Within TASK, a near-interface Ga vacancy in an a-SiO2/a-InGaZnO4 stack (within non-crystalline InGaZnO4, 2.6 Å from interface no. 1) (remark: one site in one model; shallow levels aren't counted; the defect moves or rebonds away from this site; includes a wider rearrangement of the stack) is found to have a stable charge state q at EF = EV (amorphous InGaZnO4) of 2 e and a charge state of lowest formation energy at the conduction band minimum of amorphous InGaZnO4 of -3 e.